Computed values

DFT (PBE) run on ScGaIn2O6 (R3, No. 146), strained +1.8% in shear between [11-20] and [0001] (remark: doubtful) finished: reciprocal of the direction-averaged inverse hole effective mass = 2.056 m_0